Simulation summary

| formula | space group | system | method | energy relative to the unstrained cell [meV/atom] | uniaxial stress, positive in tension [GPa] |
|---|---|---|---|---|---|
| InGaS2Se | Cmc21 | -0.75% uniaxial strain along [010] | SevenNet-0+D3(BJ) (machine-learned potential) | 0.126 | -0.231 |